First-principles data

## InSc₂S (112̄0) [R3̄m], 5.3 Å slab
r2SCAN+D3(BJ) results
N(E) within ~0.2 eV of EF: 0.743 states/eV per atom

## RuBaP (1 0 0) [P4/nmm], 4.0 Å slab
DFT (LDA) results
remark: doubtful: it includes the strain energy of another functional's geometry
surface energy: 1.1 J m-2

## perovskite zinc metagermanate [Pnma], substitutional In on the Ge site (In_Ge), 1 out of 8
DFT (r2SCAN) results
lattice parameter a: 5.124 Å
length of lattice vector b: 7.421 Å
cell parameter along the c axis: 5.032 Å
average nearest-neighbor distance at the 6-coordinate dopant site: 2.105 Å
change in average atomic volume: 3.279 %

## GaRh₂V [P4/mmm]
DFT (r2SCAN) results
lattice parameter a: 2.806 Å
cell parameter along the c axis: 6.848 Å
theoretical density: 10.06 g/cc
⟨dNN⟩: 2.613 Å
separation of the closest pair of atoms: 2.605 Å

## Sn₂AuSb (112̄0) [R3̄m], 4.2 Å slab
TM results
vacuum work function: 4.5 eV

## GaCu₇Si₂ (1 0 0) [I4/mmm], 5.9 Å slab
MACE-MPA-0 (machine-learned potential) results
remark: doubtful: the cells may differ in a second way, such as a distortion that only some of them made, so their differences needn't come from the stated change
surface energy: 1.1 J m-2

## Mg2V2O7 [C2/m], (110) surface, 15.1 Å film
DFT (r2SCAN) results
electron affinity χ: 4.7 eV

## Mg2Sc6N [Fm-3m], (111) surface, 10.4 Å film
HISS results
N(E) within ~0.2 eV of EF: 0.806 states/eV per atom

## Ir₂HfSc₂ [P3̄m1]
vdW-DF3-opt2 results
remark: doubtful: it includes the strain energy of another functional's geometry
ΔHf: -0.9 eV atom⁻¹

## FeLa₂Ge₄ [Amm2]
DFT (PBEsol) results
total magnetic moment per atom: 0.2 μB/atom

## Cd₅S₂SeTe₂ [Cm]
hybrid DFT (HSE06) results
lattice parameter a: 14.55 Å
length of lattice vector b: 4.391 Å
cell parameter along the c axis: 10.75 Å

## Zn₃HgS₃Te [P3m1]
hybrid DFT (HSE06) results
average volume per atom: 24 Å³ per atom